formula & system & functional & E$_{strain}$ [meV per atom] & 2D uniaxial stress σ (positive in tension) [N/m] \\
\hline
Zr$_{2}$HfS$_{6}$ & 2D sheet, +3% uniaxial strain in its plane, at right angles to a shortest lattice vector & GGA-PBEsol & 7.682 & 2.200 \\